With HSE06 + spin-orbit coupling, we obtain for the GaAsSb (Sb fraction 0.6875)/GaSb heterojunction on GaSb(001) an electron barrier from the first layer into the second of 0.321 eV, a hole barrier from the first layer into the second of -0.032 eV, a computed first layer's gap of 0.300 eV and a computed second layer's gap of 0.589 eV.
Calculations on CdTe(110)/ZrMo2O8(001) with r²SCAN+rVV10 yield a work of separation of 0.36 J/m², a shortest distance across of 2.27 Å and an interface dipole of -0.62 eV.
Calculations on Si covered by a-ZrO1.22N0.52 with dielectric-dependent PBE0 (remark: a learned potential made the glass; this method failed its lab check) yield a computed insulator gap of 3.942 eV.
With r²SCAN+rVV10 with HSE06 band edges, we obtain for Li3TaO4(20-1) covered by CsS(011) a valence offset (film less substrate) of 4.02 eV and a conduction offset (film less substrate) of 0.56 eV.
Calculations on WSe2(0001) covered by Na2HgO2(001) with r²SCAN+rVV10 with HSE06 band edges yield a valence offset (film less substrate) of 0.20 eV and a conduction offset (film less substrate) of 1.57 eV.
Calculations on MnB on Si(110) with r²SCAN with HSE06 band edges (remark: this method failed its lab check) yield an electron barrier of 0.54 eV and a hole barrier of 0.58 eV.
With r2SCAN, we obtain for GaN covered by a-Mg0.6Zr0.4O1.4 (remark: a learned potential made the glass) an insulator density of 4.091 g/cm³ and an insulator's optical permittivity of 3.584.
Calculations on the Mn3Ga(112)/SrAgP(10-12) interface with r²SCAN+rVV10 with HSE06 band edges (remark: this method failed a lab check: a barrier's change between two metals on one substrate) yield an electron barrier of 0.82 eV and a hole barrier of 0.13 eV.
With r²SCAN+rVV10, we obtain for Sb2S3(100)/P(010) a work of separation of 0.26 J/m², a shortest distance across of 3.06 Å and an interface dipole of -0.04 eV.
Calculations on R-3m LaCuO2(01-12) on P-421m BaSe3(100) with r²SCAN+rVV10 with HSE06 band edges yield a valence offset (film less substrate) of -0.32 eV and a conduction offset (film less substrate) of 1.64 eV.
Calculations on Bi2Te3(0001)/Cu3PSe4(010) with r²SCAN+rVV10 yield a work of separation of 0.28 J/m², a shortest distance across of 3.53 Å and an interface dipole of 0.00 eV.
With r²SCAN with HSE06 band edges, we obtain for the a-Al2O3/crystalline Nb3TiN4 interface (remark: a learned potential made the glass; doubtful) a hole barrier of 4.979 eV.
With r²SCAN with HSE06 band edges, we obtain for the a-ZrO2/largely disordered AlNi interface, interfacial oxygen 4.5 nm⁻² (remark: a learned potential made the glass; doubtful) a hole barrier of 3.957 eV.
Calculations on the a-Al2O3/Hf3Ti interface with r2SCAN (remark: a learned potential made the glass; this method failed a lab check: effective work function on HfO₂) yield an effective work function of 3.678 eV.
Calculations on the Cr3Si/O-terminated diamond(100) interface with r2SCAN yield an interface energy of -0.82 J/m².
Calculations on Ge(100) covered by LaSF(001) with r²SCAN+rVV10 with HSE06 band edges yield a valence offset (film less substrate) of -2.65 eV and a conduction offset (film less substrate) of -0.97 eV.
With r²SCAN+rVV10 with HSE06 band edges, we obtain for Nd2O2Se(01-11) covered by La4O4Se3(110) (remark: 4f levels left out) a valence offset (film less substrate) of 0.36 eV and a conduction offset (film less substrate) of -0.40 eV.
With r²SCAN+rVV10 with HSE06 band edges, we obtain for I4/m Nb5Te4(100) on Fdd2 Au2O3(010) (remark: this method failed a lab check: a barrier's change between two metals on one substrate) an electron barrier of 1.33 eV and a hole barrier of 1.18 eV.
Calculations on 1L-WSTe/1L-MoTeSe with r²SCAN+rVV10 with HSE06 band edges yield an electron barrier from the lower sheet into the upper of 1.117 eV.
With r²SCAN+rVV10, we obtain for C2/c SrGeO3(11-1) on Pnma SrH2(100) a work of separation of 0.69 J/m², a shortest distance across of 2.41 Å and an interface dipole of -0.94 eV.
Calculations on Ru(10-10)/SiC(110) (F-43m) with r²SCAN+rVV10 (remark: this method failed a lab check: work of separation) yield a work of separation of 3.94 J/m².
Calculations on Ni2Ge(001)/rhombohedral GeTe(11-20) with r²SCAN+rVV10 (remark: this method failed a lab check: work of separation) yield a work of separation of 2.23 J/m².
With r2SCAN, we obtain for substitutional Al on the Ge/Si site at the CoSi2(001)/Si0.5Ge0.5(001) interface (impurity sheet density 0.81×10¹⁴ cm⁻²) (remark: the contact is strongly strained; an idealized interface; this method failed its lab check) a segregation energy (from the interior of Si0.5Ge0.5) of -0.88 eV and a segregation energy (from the interior of CoSi2) of -0.43 eV.
With r2SCAN, we obtain for tellurium substituting for nitrogen at the Pt(311)/GaN(10-10) interface (impurity sheet density 2.02×10¹⁴ cm⁻²) (remark: the reference site may not be converged; a lone dopant may differ; an idealized interface; this method failed its lab check on Si and Ge) a segregation energy (from the interior of GaN) of -5.25 eV.
With r²SCAN+rVV10 with HSE06 band edges, we obtain for single-layer GaS contacted by Pd(110) (remark: this method failed a lab check: a barrier's change between two contacts, against spectra) an electron barrier of 1.129 eV and a hole barrier of 2.145 eV.
With r²SCAN+rVV10, we obtain for Fm-3m TaN(100) on Fdd2 Ba3P4(100) a shortest distance across of 2.68 Å.
With dielectric-dependent PBE0, we obtain for single-layer WSe2 covered by a-Si0.6La0.4O1.8 (remark: a learned potential made the glass; this method failed its lab check) a computed insulator gap of 7.354 eV.
Calculations on P-3m1 Sb2Te(0001) on C2/c Bi2Se3O10(110) with r²SCAN+rVV10 (remark: this method failed a lab check: work of separation) yield a work of separation of 0.19 J/m².
With r²SCAN with HSE06 band edges, we obtain for Ta3Zn on amorphous ZrO2 (remark: a learned potential made the glass; doubtful) a hole barrier of 3.912 eV.
Calculations on the Ta2B(211)/InAs(110) interface with r²SCAN+rVV10 with HSE06 band edges (remark: this method failed a lab check: a barrier's change between two metals on one substrate) yield an electron barrier of -0.61 eV and a hole barrier of 0.90 eV.
Calculations on an Al3Sc(111)/Ti-ended Ti2AlN(0001) stack with r²SCAN+rVV10 yield a work of separation of 3.79 J/m², a work of adhesion (at most twice the metal's surface energy) of 3.00 J/m², a contact angle of 0 degrees and a spacing of 2.31 Å.
With r²SCAN+rVV10, we obtain for Pd3S(001)/MgGeO3(110) (remark: this method failed a lab check: work of separation) a work of separation of 0.73 J/m².